Computed values

Formula & Space group & Theory & Result \\
\hline
C13H8Br2ClNO & P-1 & r2SCAN with spin–orbit coupling & valence-band spin-splitting energy 0.00 meV; VB spin-splitting coefficient α 0.00 eV Å; CB spin splitting 0.00 meV; spin-splitting strength α in the conduction band 0.00 eV Å \\
Pb$_{2}$TlCl$_{5}$ & No. 14 & r2SCAN with spin–orbit coupling & valence-band spin-splitting energy 0.00 meV; VB spin-splitting coefficient α 0.00 eV Å; CB spin splitting 0.00 meV; spin-splitting strength α in the conduction band 0.00 eV Å \\
SrAg2O4 & I41/a & r2SCAN with spin–orbit coupling & valence-band spin-splitting energy 0.00 meV; VB spin-splitting coefficient α 0.00 eV Å; CB spin splitting 0.00 meV; spin-splitting strength α in the conduction band 0.00 eV Å \\
V$_{5}$Na$_{3}$O$_{14}$ & No. 157 & r2SCAN with spin–orbit coupling & valence-band spin-splitting energy 0.00 meV; CB spin splitting 0.00 meV \\
TlSbSeS & P-1 & r2SCAN with spin–orbit coupling & valence-band spin-splitting energy 0.00 meV; VB spin-splitting coefficient α 0.00 eV Å; CB spin splitting 0.00 meV; spin-splitting strength α in the conduction band 0.00 eV Å \\
Rb$_{2}$SiTe$_{2}$Se & No. 12 & r2SCAN with spin–orbit coupling & valence-band spin-splitting energy 0.00 meV; VB spin-splitting coefficient α 0.00 eV Å; CB spin splitting 0.00 meV; spin-splitting strength α in the conduction band 0.00 eV Å \\
Bi$_{3}$ScBa$_{3}$ & No. 64 & r2SCAN with spin–orbit coupling & valence-band spin-splitting energy 0.00 meV; VB spin-splitting coefficient α 0.00 eV Å; CB spin splitting 0.00 meV; spin-splitting strength α in the conduction band 0.00 eV Å \\
CsAsF$_{4}$ & No. 4 & r2SCAN with spin–orbit coupling & valence-band spin-splitting energy 7 meV; CB spin splitting 10 meV \\
C$_{14}$H$_{10}$F$_{6}$N$_{6}$ & No. 15 & r2SCAN with spin–orbit coupling & valence-band spin-splitting energy 0.00 meV; VB spin-splitting coefficient α 0.00 eV Å; CB spin splitting 0.00 meV; spin-splitting strength α in the conduction band 0.00 eV Å \\
Pb(IO3)2 & Pbcn & r2SCAN with spin–orbit coupling & valence-band spin-splitting energy 0.00 meV; VB spin-splitting coefficient α 0.00 eV Å; CB spin splitting 0.00 meV; spin-splitting strength α in the conduction band 0.00 eV Å \\
tetragonal LuSb2O4Cl & P4/mmm, No. 123 & r2SCAN with spin–orbit coupling & valence-band spin-splitting energy 0.00 meV; VB spin-splitting coefficient α 0.00 eV Å; CB spin splitting 0.00 meV; spin-splitting strength α in the conduction band 0.00 eV Å \\
HfRb$_{2}$SeS$_{2}$ & No. 63 & r2SCAN with spin–orbit coupling & valence-band spin-splitting energy 0.00 meV; VB spin-splitting coefficient α 0.00 eV Å; CB spin splitting 0.00 meV; spin-splitting strength α in the conduction band 0.00 eV Å \\